[DFT (LDA)] Sr₄Bi₂O (No. 107), (100) surface plane, film 12.4 angstroms in thickness: vacuum work function = 2.41 eV
[DFT-HSE06] NbRu₃Co₂Al₄ (No. 99), neutral ruthenium vacancy (next to 8 Al, 2 Co and 4 Ru), periodic cell with 40 atoms: average DOS within approximately ±0.4 eV of the Fermi level = 0.306 states/eV per atom
[DFT-r2SCAN] La₅Zn₂Sn (No. 140), neutral tin-on-zinc antisite, periodic cell with 32 atoms: average outward breathing displacement of the defect's nearest neighbours = 0.084 Å, max. displacement of host atoms = 0.203 Å
[DFT-PBEsol] K7NbAs4 (Pmn21), Rb substituting for K (3-fold site), 1 in 14: energy of substitution = 0.05 eV
[DFT-r2SCAN] Ba₄PdAg₃ (No. 25): average DOS within approximately ±0.4 eV of the Fermi level = 0.671 states/eV per atom
[vdW-DF-cx] RuRh₄Al₅ (No. 123), (101) surface plane, film 11.7 angstroms in thickness: vacuum work function = 4.10 eV
[DFT-HSE06] Cd₄Hg₂S₅Se (No. 156): theoretical largest eigenvalue gap in the neighborhood of the Fermi level = 0.850 eV, theoretical E_gap (HOMO-LUMO) = 0.850 eV
[DFT-PBEsol] AuInSn (P63mc): average DOS within approximately ±0.4 eV of the Fermi level = 0.396 states/eV per atom